Simulation summary

According to rev-vdW-DF2, the reaction AlH3(N(CH3)3)* → AlH3* + N(CH3)3* on Al-terminated Al3Ti(110) precovered with 6.4 I per nm² (1.4 nm² of surface per periodic cell) (remark: this method missed its lab check on clean surfaces' barriers; an adsorbed state may be short-lived; the layer has a lower arrangement that the search missed; only an estimate, as no saddle converged) has an activation barrier from the adsorbed reactant of 0.92 eV. According to optB88-vdW//rev-vdW-DF2, the reaction CH3CH2CH2* → CH3CHCH2* + H* on Al/Cu-terminated η2-CuAl(001) (axes b < c < a) (remark: the same calculation in rev-vdW-DF2 missed its lab check) has an activation barrier from the adsorbed reactant of 1.10 eV. According to r2SCAN+rVV10//rev-vdW-DF2, the reaction Ni(CH2CHCH2)(Cp)* → Ni(cyclo[CCHCHCHCH])(CH2CHCH2)* + H* on Ni-terminated δ-Ni2Si(100) (axes b < a < c) precovered with 13.4 Si per nm² (1.05 nm² cell) (remark: the same calculation in rev-vdW-DF2 missed its lab check on clean surfaces' barriers; the surface itself rearranges; DFT didn't follow the whole path) has an activation barrier from the adsorbed reactant of 1.11 eV and an energy of the transition state relative to the gas-phase reactant of -1.49 eV. At the r2SCAN+rVV10//rev-vdW-DF2 level, the loss of one H atom from adsorbed Rh(CH2CHCH2)3 to the Rh(111) surface, leaving Rh(CH2CHCH2)2(CH2CHCH)* and H*, at an oxygen precoverage of 10.2 atoms per nm² (1.57 nm² of surface per periodic cell) (remark: the same calculation in rev-vdW-DF2 missed its lab check on clean surfaces' barriers; an adsorbed state may be short-lived; the slab's lower magnetic state isn't used) shows an activation barrier from the adsorbed reactant of 0.68 eV. At the r2SCAN+rVV10//rev-vdW-DF2 level, the reaction MoCp(CO)(NO)* → MoCp(NO)* + CO* on Mo(321) (remark: the same calculation in rev-vdW-DF2 missed its lab check) shows an activation barrier from the adsorbed reactant of 0.69 eV. According to RPBE//rev-vdW-DF2, the reaction CH3CHCH2N(CH3)CH3* → CH3CHCH2* + N(CH3)2* on Al/Cu-terminated θ-CuAl2(101) has an activation barrier from the adsorbed reactant of 1.03 eV. At the rev-vdW-DF2 level, the reaction Ti(CH3CH(CH2)O)* → Ti* + CH3CH(CH2)O* on Si/Ti-terminated C54-TiSi2(131) (axes a < b < c) (remark: this method missed its lab check) shows an activation barrier from the adsorbed reactant of 0.87 eV. According to RPBE//rev-vdW-DF2, the reaction CH3C* → CH3* + C* on Ir(100) has an activation barrier from the adsorbed reactant of 1.51 eV. According to rev-vdW-DF2, the reaction W(CH3)6* → W(CH3)5* + CH3* on Si-terminated tetragonal WSi2(112) precovered with 7.2 H per nm² (1.24 nm² cell) (remark: this method missed its lab check on clean surfaces' barriers) has an activation barrier from the adsorbed reactant of 0.79 eV and an energy of the transition state less that on the clean surface, both relative to the gas of 0.59 eV. According to RPBE//rev-vdW-DF2, the reaction CoCp(CO)2* → Co(cyclo[CCHCHCHCH])(CO)2* + H* on Si-terminated CoSi2(111) precovered with 2.7 N(CH3)2 per nm² (1.49 nm² of surface per periodic cell) (remark: the reactant is unbound in this method, so this means little) has an activation barrier from the adsorbed reactant of 1.34 eV. At the rev-vdW-DF2 level, the dissociation of adsorbed Ni(CH2CHCH2)2 into adsorbed Ni(CH2CHCH2)(CH2CHCH) and H on the Cl-covered, Si-terminated NiSi2(111) surface (7.8 Cl nm⁻²) (1.15 nm² of surface per periodic cell) (remark: this method missed its lab check on clean surfaces' barriers; it may split as it lands; the surface itself rearranges; the layer rearranges into a higher form than its reference, and a lower one may exist) shows an activation barrier from the adsorbed reactant of 2.14 eV. At the optB88-vdW//rev-vdW-DF2 level, the reaction Ni(CH2CHCH2)2* → Ni(CH2CHCH2)* + CH2CHCH2* on Al/Ni-terminated NiAl(110) precovered with 5.3 C2H5 per nm² (0.94 nm² cell) (remark: the same calculation in rev-vdW-DF2 missed its lab check on clean surfaces' barriers; the layer has a lower arrangement that the search missed; the layer rearranges into a higher form than its reference, and a lower one may exist) shows an activation barrier from the adsorbed reactant of 1.67 eV and an energy of the transition state relative to the gas-phase reactant of 1.11 eV. According to optB88-vdW//rev-vdW-DF2, MoOCl4* → MoOCl3* + Cl* over Si-terminated tetragonal MoSi2(112) in the presence of 6.5 CH3 per nm² (1.24 nm² of surface per periodic cell) (remark: the same calculation in rev-vdW-DF2 missed its lab check on clean surfaces' barriers; the surface itself rearranges; the layer rearranges into a higher form than its reference, and a lower one may exist; an adsorbed state may be short-lived; the layer has a lower arrangement that the search missed; the barrier may be too high, as the path starts above the reactants' lowest state; may include a further rebuilding of the surface) has an activation barrier from the adsorbed reactant of 0.65 eV. According to rev-vdW-DF2, the reaction dmbd* → CH3C(CH)C(CH2)CH3* + H* on Al/Ru-terminated RuAl(110) (dmbd: 2,3-dimethylbutadiene) (remark: this method missed its lab check) has an activation barrier from the adsorbed reactant of 0.45 eV and an energy of the transition state relative to the gas-phase reactant of -1.82 eV. According to r2SCAN+rVV10//rev-vdW-DF2, the reaction HfCp(NH)* → Hf(Cp)* + NH* on Hf/N-terminated HfN(100) (remark: the same calculation in rev-vdW-DF2 missed its lab check) has an activation barrier from the adsorbed reactant of 2.39 eV. According to r2SCAN+rVV10//rev-vdW-DF2, the dissociation of adsorbed SiHI2 into adsorbed SiI2 and H on the O-covered, Si-terminated Mo3Si(110) surface (5.9 O nm⁻²) (1.35 nm² of surface per periodic cell) (remark: the same calculation in rev-vdW-DF2 missed its lab check on clean surfaces' barriers; the layer rearranges into a higher form than its reference, and a lower one may exist) has an activation barrier from the adsorbed reactant of 0.95 eV. At the optB88-vdW//rev-vdW-DF2 level, the SiI3OCH3* → CH3O* + SiI3* step on the Si-terminated ZrSi2(021) slab (bulk axes ordered c < a < b) (remark: the same calculation in rev-vdW-DF2 missed its lab check; the path may rise further; only an estimate, as no saddle converged; further bonds break past the saddle) shows an activation barrier from the adsorbed reactant of 0.17 eV and an energy of the transition state relative to the gas-phase reactant of -0.80 eV. According to RPBE//rev-vdW-DF2, the step Si2H6* → SiH3SiH2* + H* on O-precovered CsCl-type RuSi(110) (Ru/Si termination, 13.4 O nm⁻²) (0.97 nm² of surface per periodic cell) (remark: the surface itself rearranges; it may split as it lands; the layer has a lower arrangement that the search missed; the saddle has no imaginary mode on a rigid slab; may include a further rebuilding of the surface; DFT didn't follow the whole path; the reactant is unbound in this method, so this means little) has an activation barrier from the adsorbed reactant of 0.60 eV. At the optB88-vdW//rev-vdW-DF2 level, Si3H8* → SiH3SiH2SiH2* + H* (MnP-type RhSi(011), b < a < c, Si-terminated, precovered with 12.6 Si nm⁻²) (1.58 nm² of surface per periodic cell) (remark: the same calculation in rev-vdW-DF2 missed its lab check on clean surfaces' barriers; the search may have missed a lower arrangement of the layer) shows an activation barrier from the adsorbed reactant of 0.37 eV, a reverse activation barrier from the separately adsorbed products of 1.10 eV and an energy of the transition state relative to the gas-phase reactant of -0.32 eV. At the r2SCAN+rVV10//rev-vdW-DF2 level, AlH(CH3)2* → Al(CH3)2* + H* on Cl-precovered Al/Ir-terminated IrAl(110) (7.8 Cl/nm²) (1.02 nm² of surface per periodic cell) (remark: the same calculation in rev-vdW-DF2 missed its lab check on clean surfaces' barriers; an adsorbed state may be short-lived; it may split as it lands; the saddle has no imaginary mode on a rigid slab; the layer rearranges into a higher form than its reference, and a lower one may exist; the saddle is mainly another motion than the bond's breaking; the top lies below the separated reactants or products) shows an activation barrier from the adsorbed reactant of -0.18 eV. At the rev-vdW-DF2 level, the reaction Ta(CH3O)4(NH2)* → Ta(CH3O)4* + NH2* on N-terminated ε-TaN(10-11) (remark: this method missed its lab check; a bond is so stretched that an adsorbate may be little more than its pieces) shows an activation barrier from the adsorbed reactant of 0.65 eV. At the optB88-vdW//rev-vdW-DF2 level, the reaction Ru(dmpd)2* → Ru(CH3C(CH2)CHC(CH2)CH2)(dmpd)* + H* on Ru(10-15) precovered with 5.9 NH per nm² (1.69 nm² cell, dmpd: 2,4-dimethylpentadienyl) (remark: the same calculation in rev-vdW-DF2 missed its lab check on clean surfaces' barriers; the layer rearranges into a higher form than its reference, and a lower one may exist; the search may have missed a lower arrangement of the layer) shows an activation barrier from the adsorbed reactant of 0.58 eV, an energy of the transition state relative to the gas-phase reactant of -1.14 eV and an energy of the transition state less that on the clean surface, both relative to the gas of 2.58 eV. According to RPBE//rev-vdW-DF2, Ta(CH3)3Cl2* → Ta(CH3)3Cl* + Cl* over Al-terminated Al3Ta(110) in the presence of 5.0 C2H5 per nm² (1.4 nm² of surface per periodic cell) (remark: the barrier may be too high, as the path starts above the reactants' lowest state; the layer rearranges into a higher form than its reference, and a lower one may exist; the reactant is unbound in this method, so this means little) has an activation barrier from the adsorbed reactant of 1.75 eV. According to rev-vdW-DF2, the reaction ScCp2Cl* → Sc(cyclo[CCHCHCHCH])CpCl* + H* on Al/Sc-terminated Al3Sc(111) precovered with 6.9 CH3 per nm² (2.03 nm² of surface per periodic cell) (remark: this method missed its lab check on clean surfaces' barriers; the barrier may be far too high, as the path may not begin at the reactant's lowest pose; the surface itself rearranges; the layer rearranges into a higher form than its reference, and a lower one may exist) has an activation barrier from the adsorbed reactant of 1.84 eV and an energy of the transition state relative to the gas-phase reactant of 1.06 eV. According to RPBE//rev-vdW-DF2, the elementary step CH2NH* → CH2* + NH* on Ti5Si3(0001) with mixed Si/Ti termination (remark: the program warned about an electronic state) has an activation barrier from the adsorbed reactant of 0.80 eV and an energy of the transition state relative to the gas-phase reactant of -1.00 eV. At the RPBE//rev-vdW-DF2 level, SiCl3I* → SiCl2I* + Cl* on the Ni/Si-terminated NiSi(010) surface (lattice parameters b < a < c) (remark: only an estimate, as no saddle converged; the reactant is unbound in this method, so this means little) shows an activation barrier from the adsorbed reactant of 0.29 eV. At the rev-vdW-DF2 level, the reaction Sc(acac)2* → Sc(CH3C(O)CHC(CH2)O)(acac)* + H* on Sc/Si-terminated ScSi(010) (axes c < a < b) (acac: acetylacetonate) (remark: this method missed its lab check) shows an activation barrier from the adsorbed reactant of 0.81 eV. According to rev-vdW-DF2, the reaction CH3CCCCH2* → CH3CC* + CH2C* on Al/Rh-terminated RhAl(110) precovered with 15.8 Al per nm² (1.01 nm² cell) (remark: this method missed its lab check on clean surfaces' barriers; the surface itself rearranges; only an estimate, as no saddle converged) has an activation barrier from the adsorbed reactant of 1.22 eV and a reverse activation barrier from the separately adsorbed products of 1.21 eV. At the rev-vdW-DF2 level, the reaction Si(CH3)3(OCH(CH2N(CH3)2)(CH3))* → Si(CH3)2(OCH(CH2N(CH3)2)(CH3))* + CH3* on Ni(111) (remark: this method missed its lab check) shows an activation barrier from the adsorbed reactant of 1.77 eV and an energy of the transition state relative to the gas-phase reactant of 0.32 eV. According to rev-vdW-DF2, the reaction Co(iPr-dad)2* → Co(CH3CH(CH3)NCHCNCH(CH3)CH3)(iPr-dad)* + H* on Co/Si-terminated CoSi(100) precovered with 0.6 iPr-dad per nm² (1.56 nm² cell, iPr-dad: 1,4-diisopropyl-1,4-diazabutadiene) (remark: this method missed its lab check on clean surfaces' barriers) has an activation barrier from the adsorbed reactant of 0.54 eV and an energy of the transition state less that on the clean surface, both relative to the gas of 0.11 eV. According to optB88-vdW//rev-vdW-DF2, the reaction AlCpI2* → AlCpI* + I* on Al-terminated D023-ZrAl3(110) (remark: the same calculation in rev-vdW-DF2 missed its lab check) has an activation barrier from the adsorbed reactant of 0.07 eV and an energy of the transition state relative to the gas-phase reactant of -2.40 eV. At the rev-vdW-DF2 level, the reaction Al(N(CH3)2)(Me-amd)* → Al(Me-amd)* + N(CH3)2* on Al-terminated Ni2Al3(10-11) (Me-amd: N,N'-dimethylacetamidinate) (remark: this method missed its lab check) shows an activation barrier from the adsorbed reactant of 0.63 eV.